Simulation summary

- gas-phase EI fragmentation WFCl2 + e⁻ → [WCl2]⁺ + F + 2e⁻: B2GP-PLYP-D3(BJ)//ωB97X-D3(BJ) (remark: not checked against measurements) minimum energy thermochemically required for the reaction at 0 K 13.67 eV
- bare Ru(0001), HfCl4 adsorbed on a full inhibitor layer of benzenethiol (bound by PhSH → C6H5* + S* + ½ H2; 1.9 per nm²), less one molecule per cell,, 1.57 nm² cell, gas at 10 Pa: transition-state theory on r2SCAN+rVV10 (remark: not checked against measurements; with estimated vibrations) log10 of the equilibrium fractional coverage of the molecular (non-dissociated) precursor state at 250 °C, ignoring its reactions 0.0
- Mo(OH)Cl4* → MoCl4* + OH* on Mo(110): rev-vdW-DF2 (remark: this method puts whole depositions too far uphill) surface reaction energy ΔE, each adsorbate in its own cell -1.03 eV
- one additional F atom incorporated in an amorphous TaN matrix, 1 cell, minimum-energy site, neighbor distances d(Ta) = 2.11, 2.12, 2.49 Å, excl. ZPE: PBEsol on rescaled r2SCAN geometries (remark: not checked against measurements; a learned potential made the glass) energy of solution per solute atom at the most favorable site with respect to gas-phase F2 -3.57 eV
- (0001)-oriented α-Al2O3 with its surface hydroxylated to 15.3 bridging OH per nm², surface O atom (bonded to H and 2 Al, and to Al of the adsorbate; donating 2 H bonds to O; 0.1 Å above the adsorbate-free surface's top heavy atom) beside intact adsorbed AlMe2Cl, at a coverage of 0.73/nm²: r2SCAN ΔSCF on r2SCAN+rVV10 geometries (remark: its lab check passed, but had no case like this) BE(O 1s) relative to E_vac of the surface prior to adsorption (single-line experimental calibration) 536.47 eV, O 1s core-level shift with respect to the substrate line 2.23 eV, initial-state part of BE(O 1s) − BE(substrate O 1s) 1.74 eV, final-state term of ΔEB(O 1s) relative to the substrate peak 0.49 eV
- a 4-atom Al cluster on monolayer WS2, lowest form found, unreacted with the surface: DFT-PBEsol (remark: the same calculation in r2SCAN+rVV10 missed its lab check) average adatom–adatom binding energy per atom of the cluster, isolated-adatom reference (positive = attractive) 0.88 eV, binding energy of one atom to the rest of the adsorbed cluster, relative to an isolated adatom (positive if bound) 1.83 eV, formation energy per atom relative to the bulk metal 1.61 eV, binding energy per atom relative to free atoms (positive = bound) 2.20 eV, binding energy relative to separate adsorbed clusters of 2 and 2 atoms (positive if bound) 2.45 eV
- a rearranged form of bare β-Si3N4(0001), after replacing 2 N by 3 O at 4.0 places per nm², 1.50 nm² cell: RPBE//r2SCAN+rVV10 (remark: a rebuilt layer, which a real surface needn't reach) surface-modification-induced change in vacuum level relative to the electrostatic potential at the slab center 0.27 eV
- a-In-Ga-O (cation ratio In:Ga = 1:1), 12 O atoms (those within 4 Å of the defect) at an O vacancy (charge +2; the missing O was bonded to 3 In; nearest metals In at 1.9 Å, In at 2.3 Å, In at 2.4 Å, In at 3.1 Å and Ga at 3.2 Å): DFT-r2SCAN (remark: not checked against measurements; a learned potential made the glass; without the cell's charged background, about 0.2 eV higher per unit of positive charge) average O 1s XPS binding-energy shift (initial-state approximation, referenced to the same atoms without the defect) 0.14 eV
- p(2×2) asymmetric-dimer reconstruction of clean Si(100), surface Si atom (bonded to 3 Si, and to C of the adsorbate; 0.3 Å below the adsorbate-free surface's top heavy atom) beside reacted AlMe2(OiPr) (split into C4H10AlO (on Si) and CH3 (on Si)), at a coverage of 0.85/nm²: HSE06 ΔSCF on r2SCAN+rVV10 geometries (remark: its lab check passed, but had no case like this; other products may be lower) BE(Si 2p3/2) relative to E_vac of the surface prior to adsorption (single-line experimental calibration) 104.51 eV, Si 2p3/2 core-level shift with respect to the substrate line 0.21 eV
- single gas-phase pair of neutral Co and I atoms, lowest-lying state found, measured from the free-atom dissociation limit: scalar-relativistic LDA (remark: not checked against measurements) interaction potential at an internuclear distance of 0.3 Å 8813.0 eV, interaction potential at an internuclear distance of 0.35 Å 5935.4 eV, interaction potential at an internuclear distance of 0.4 Å 4155.7 eV, interaction potential at an internuclear distance of 0.45 Å 2973.5 eV, interaction potential at an internuclear distance of 0.5 Å 2120.7 eV, interaction potential at an internuclear distance of 0.6 Å 1135.2 eV
- Ir(acac)(CO)2 adsorbed on Ir(111) precovered with 7.4 Si per nm², 1.61 nm² cell, acac: acetylacetonate: optB88-vdW//rev-vdW-DF2 (remark: the same calculation in rev-vdW-DF2 missed its lab check on clean surfaces) adsorption energy ΔE_ads (exothermic negative) -2.04 eV, coverage-induced change in adsorption energy from the clean surface (positive if weaker) 0.96 eV
- gaseous RuCl3(NH2)⁻, quartet, anion of: amidotrichlororuthenium: ωB97X-D3(BJ) (remark: a ground state's spin is unsure) Hirshfeld charge on Ru 0.37 e, minimum Hirshfeld charge on a single Cl atom -0.41 e, highest Hirshfeld charge on any Cl atom -0.36 e, Hirshfeld charge of the amido ligand -0.23 e, Hirshfeld spin on Ru 2.38, lowest spin population on an individual chlorine atom from Hirshfeld analysis 0.12